Computed values

crystal & space group & case & theory & result \\
\hline
η-MgZn2 & P63/mmc & - & DFT (r2SCAN) & averaged Mg self-IFC 57 N/m; averaged Zn self-IFC 83 N/m \\
MoW3 & P4/mmm & - & DFT (r2SCAN) & Eliashberg coupling constant λ 0.30; percentage of the electron-phonon coupling constant λ from the three lowest branches 25 %; superconducting transition temperature 0.00 K; T_c (anisotropic) 0.00 K; phonon-enhanced Sommerfeld coefficient 5.1 mJ/(K² mol of formula units); D(E_F) including both spins 0.42 per eV per atom \\
SnAuY & P63mc & - & DFT (r2SCAN) & averaged Y self-IFC 106 N/m; averaged Au self-IFC 86 N/m; averaged Sn self-IFC 128 N/m \\
ZrPbO4 & I41md & for T = 300 K & DFT (r2SCAN) & lattice thermal conductivity κ_L of an individual 100 nm crystallite along the a axis 6.4 W m-1 K-1; phonon thermal conductivity in the b direction inside one 100 nm grain 6.4 W m-1 K-1; c-axis lattice thermal conductivity of a single 100 nm grain 6.9 W m-1 K-1 \\